{"compound": "Fe2MnNiPt2", "space_group": "P2/m", "system": "point defect Ag_Pt, substituted fraction x = 1/16", "method": "PET-OMat-S (machine-learned potential)", "remark": "doubtful: it relaxed to a cell whose proportions differ from the given one's by over 8%", "substitutional energy [eV]": 1.3}
{"compound": "Mg2WMoO6", "space_group": "R3", "system": "Sb substituting for Mg (site 1 of 2), 1 in 8", "method": "r2SCAN", "substitutional energy [eV]": 6.3}
{"compound": "CaO6V2", "space_group": "C2/m", "system": "point defect Cd_V, substituted fraction x = 1/6", "method": "r2SCAN", "substitutional energy [eV]": 11.2}
{"compound": "GaIr2", "space_group": "P2/m", "system": "point defect Pd_Ir (next to 6 Ga and 7 Ir), substituted fraction x = 1/16", "method": "PBEsol", "substitutional energy [eV]": -0.5}